DFT results

- α-cristobalite SiO2(101) surface with 4.9 single silanol groups per nm², C atom (in C4H12NOSi; bonded to 3 H and N; one of 2 alike) of the adsorbed product of the step O-SiMe2(NMe2)* + N2O → O-SiMe(NMe2)(OMe)* + N2 (earlier: SiMe2(NMe2)2 binds at O-H and loses NMe2 as HNMe2), surface concentration Γ = 0.61 nm⁻²: HSE06 ΔSCF on r2SCAN+rVV10 geometries (remark: not checked against measurements; the product may have lower forms) ΔEb(C 1s) vs. C bound to 3 H and one N in gaseous (CH3)2Si[N(CH3)2]2 0.37 eV